First-principles data

a shorted capacitor of polar (Pca21) Hf0.5Zr0.5O2 (001) between Mo(110) electrodes (8 cation planes thick, ordered alloy, bcc Mo strained to fit the film, abrupt single-domain model, polarization counted from cubic fluorite, with Sc in place of all the outermost cations and 1/2 O removed for each outermost cation at its top interface, polarized away from the top interface) was studied in PBEsol on r2SCAN+rVV10 geometries (remark: the same calculation in HSE06 missed its lab check), where its E$_{C}$ − E$_{F}$ at the interface that the polarisation points away from equals 2.25 eV, its electron barrier height for polarization directed toward the interface equals 1.27 eV, its Φ$_{p}$ (P pointing away from the interface) equals 1.77 eV and its hole Schottky barrier height with polarization pointing toward the interface equals 2.75 eV.
the transition state of the gas-phase protolysis Pt(CH3)CpF2 + HF → PtCpF3 + CH4 (singlet pathway) was studied in ωB97X-D3(BJ), where its imaginary frequency magnitude equals 176 cm⁻¹, its Pt–H distance for the extra bond between the two reactants equals 2.08 Å, its MBO of the extra Pt–H bond between the two reactants equals 0.14 and its net charge of the first reactant fragment from Hirshfeld population analysis equals 0.47 e.
Within rev-vdW-DF2, the transition state for diffusion of F into the Si/Ti-terminated Ti5Si3(0001) surface (2.1 F atoms/nm², between its most stable site on the surface and that up to 2.15 Å deep) is found to have a signed vertical distance of F above the clean slab's top atoms of -0.36 Å, a d$_{min}$(F–Ti) of 2.02 Å and a Bader charge on F of -0.85 e.
Within harmonic transition-state theory on optB88-vdW//rev-vdW-DF2, the reaction Al(CH3CH(CH2)CH3)2(acac)* → Al(CH3CH(CH2)CH3)2* + acac* on Al-terminated NiAl(100) (acac: acetylacetonate) (remark: the same calculation in rev-vdW-DF2 missed its lab check on barriers; only an estimate, as no saddle converged) is found to have a log₁₀ of the forward rate constant k$_{f}$ (s⁻¹) at 200 °C of 3.1, a log₁₀ of the forward rate constant k$_{f}$ (s⁻¹) at 300 °C of 5.0, a log₁₀ of the forward rate constant k$_{f}$ (s⁻¹) at 400 °C of 6.4, a log10 of the site-normalized backward rate constant in s⁻¹ at unit coverages, 300 °C of 5.8 and a log10 of the reaction probability per incident gas molecule at 300 °C of 0.0.
Within r²SCAN, H at a vacancy trap on the Si sublattice of CoSi$_{2}$ (Fm$\bar{3}$m) (H adjacent to 1 Si and 2 Co) (remark: rough, from a coarse k-mesh) is found to have a relaxation volume ΔV$_{rel}$ of -4.4 Å3.
Within RPBE on rescaled PBEsol geometries, the Ga solute atom at the (110) surface of Mo (Im$\bar{3}$m) (non-reconstructed (5 4 $\bar{1}$) slab, steps ∥ [1$\bar{1}$1], 11.5 Å terraces, 8.1 Å of step per Ga atom) (remark: the same calculation in r2SCAN+rVV10 missed its lab check) is found to have a terrace-to-step segregation energy (lowest-energy site on each, positive for enrichment at steps) of 0.18 eV, a change in step line energy upon Ga segregation from the terrace to the step edge of -22 meV/Å, a log10 of the step-to-terrace site occupancy ratio (most stable site of each, dilute Boltzmann estimate at 25 °C) of 3.1, a log10 of the step-to-terrace site occupancy ratio (most stable site of each, dilute Boltzmann estimate at 200 °C) of 2.0 and a log10 of the step-to-terrace site occupancy ratio (most stable site of each, dilute Boltzmann estimate at 400 °C) of 1.4.
$\mathrm{Sb_{B}}$ in cubic AsB (F$\bar{4}$3m) (charge-state-specific ground-state geometry) was studied in r²SCAN (remark: not checked against measurements), where its ε(+/0) − E$_{v}$ equals 1.01 eV, its linear pressure coefficient of ε(+1/0) − E$_{VBM}$ equals -3 meV/GPa and its pressure coefficient of E$_{C}$ − ε(+1/0) equals -4 meV/GPa.
Within r²SCAN, fcc Cu Σ5(210)[001] STGB (P on a host site at the boundary) (30-site bicrystal (narrowest width 3.6 Å, GBs 12 Å apart) with one P per 0.14 nm² of GB, stretched normal to the GB plane at 0 K with the lateral cell vectors frozen, strain defined with respect to the clean GB cell's length) is found to have a length of the Cu–Cu bond that lengthens most under the load, at 0% strain of 2.76 Å and a r$_{void}$ (largest void, to the closest nucleus) at 0% applied strain of 1.8 Å.
Within r2SCAN+rVV10, the reaction AsH3(g) → AsH2* + H* (dissociative adsorption; AsH2 goes to the In atom and H to the P atom) at two bonded surface atoms (bare In and bare P) on clean InP(111)A-2×2 (1.80 nm² cell) is found to have a QTAIM (Bader) charge of the reacting In atom at the transition state of 0.88 e, a QTAIM (Bader) charge of the reacting P atom at the transition state of -0.73 e, a QTAIM (Bader) charge of the reacting As atom at the transition state of 0.29 e and a QTAIM (Bader) charge of the reacting H atom at the transition state of 0.02 e.
The band of the symmetric Hf-Cl stretch of Cl bonded to Hf (one mode per cell) at the reacting site after the step O-H* + HfCl4 → O-HfCl3* + HCl on α-quartz SiO2(0001) with 9.7 geminal silanols per nm² (1.4 nm² cell) was studied in r2SCAN+rVV10 (remark: the product may have lower forms), where its mean length of the bonds involved in the stretch equals 2.358 Å and its interatomic force constant along the bond axis, from the Cartesian Hessian equals 11.7 eV/Å².
Within r²SCAN, an In atom (bonded to 5 O; 3.83 Å from the defect) at an O vacancy (charge 0; the missing O was bonded to 1 In, 2 Ga and 1 Zn; nearest metals In at 1.6 Å, Ga at 1.6 Å, Ga at 2.7 Å, Zn at 3.1 Å and Ga at 3.2 Å) in amorphous oxide with a metal composition of In:Ga:Zn = 3:2:1 (remark: not checked against measurements; a learned potential made the glass; the structure isn't a minimum in HSE06; with the core hole its sign may differ) is found to have an In 1s BE shift (initial state only) vs. mean In BE of the defect-free film of 0.56 eV and an initial-state ΔBE(In 1s) vs. the same atom without the defect of -0.28 eV.
Ga on Zn's site next to a vacancy of In in InGaZnO4 (P2/m) (with its cations ordered, on the In site with 6 O neighbours at a mean 2.19 Å, net spin 2 μB at charge 0 and 1 μB at charge -1) was studied in HSE06 (remark: one charge is never the lowest (negative U); the same atoms are lower as another defect), where its mass-weighted lattice relaxation ΔQ between the 0 and -1 charge states equals 3.40 amu^½ Å and its largest atom displacement on changing charge state, 0/-1 equals 0.20 Å.